Computed values

- Al2In5Sb7 (I-4m2): r2SCAN calculated energy gap 0.5 eV
- PdCs2H6 (Fm-3m), on the lattice of Rb2PdH6: r2SCAN calculated energy gap 3.5 eV
- Au2Rh2Sr4CN (I4/mmm): PBEsol calculated energy gap 0.0 eV
- ordered Ga0.625Al0.375As (R3m), R3m order with 25% unlike pairs: HSE06 calculated energy gap 1.7 eV
- PbCuLa (P6_3mc), on the lattice of DyCuPb: PBEsol calculated energy gap 0.0 eV
- Ag3ClI2 (Imm2): evGW@r2SCAN calculated energy gap 3.0 eV
- silver tetrachloroaurate (AgAuCl4) (C2/m): PBE0-1/3 calculated energy gap 3.0 eV
- Pd2S (P6_3/mmc): M11-L calculated energy gap 0.0 eV
- CuAg3S2 (I4_1/a): r2SCAN calculated energy gap 1.4 eV; vs experimental value: CuAg3S2 (tetragonal, I41/amd): band gap = 1.05 eV (298 K, direct, approximate value)
- La2Cr2CSi2 (I4/mmm), at 2 GPa: HSE06 calculated energy gap 0.0 eV
- strontium acetylide (SrC2) (P-1): HSE06@PBE calculated energy gap 3.0 eV
- LiLuNiPb (F-43m), +1% biaxial strain in the (001) plane: PBE0-1/3 (remark: doubtful: the k-points may have missed a band edge, or a crossing of bands) calculated energy gap 1.0 eV
- Ti2ZnTe4 (C2/m): PBEsol+DMFT calculated energy gap 0.0 eV
- MgCu2SnTe4 (I-42m): r2SCANh calculated energy gap 0.9 eV
- ordered SiS1.5Se0.5 (Fmm2), at 12 GPa: r2SCAN+D3(BJ) calculated energy gap 0.0 eV
- Pt3VSe4Te4 (P3m1), spins alternating (0001) planes: HSE06+D3(BJ) calculated energy gap 0.0 eV
- U2Co3Al (P63/mmc): OFR2 calculated energy gap 0.0 eV
- Rb2FeSe2O6 (R-3m), on the lattice of K2FeSe2O6: HSE06 calculated energy gap 3.5 eV
- ScPd2Sb (P63/mmc): r2SCAN+SOC calculated energy gap 0.0 eV
- PbRu2Y3 (P4/mmm): HSE12s+SOC calculated energy gap 0.0 eV
- MoVTi2C4 (C2/m): r2SCAN+D3(BJ) calculated energy gap 0.0 eV
- C21H12OSe2 (P2/c): HSE06+D3(BJ) (remark: doubtful: the cells may differ in a second way, such as a distortion that only some of them made, so their differences needn't come from the stated change) calculated energy gap 1.7 eV
- In5AlGa2PAs7 (Pm), -1.5% biaxial strain in the (100) plane: B3PW91 calculated energy gap 1.1 eV
- silicon(IV) oxide (SiO2) (P6_322), -1.6% uniaxial strain along [0001]: HSE06 calculated energy gap 7.3 eV; vs experimental value: unstrained SiO2 (phase not stated): band gap = 9.0 eV (indirect)
- L12 titanium trialuminide, -1% uniaxial strain along [110]: revTPSS calculated energy gap 0.0 eV; vs experimental value: unstrained TiAl3 (phase not stated): band gap = 0 eV (metallic, no gap)
- CrCdSi4O10 (P4/ncc): PBEsol+DMFT calculated energy gap 3.2 eV
- ordered WTe0.25S1.75 (R3m): HSE06 calculated energy gap 1.6 eV
- Ba3ZnO4 (Amm2): mBJ calculated energy gap 3.7 eV
- Cu2Se3 (Cmcm): mBEEF calculated energy gap 0.0 eV
- SnAgCl3 (P1): HSE06 calculated energy gap 3.9 eV
- BiZnTi (I4/mmm): r2SCAN-L calculated energy gap 0.0 eV
- Cs2PoI6 (Fm-3m), +4.5% biaxial strain in the (110) plane: r2SCAN calculated energy gap 1.8 eV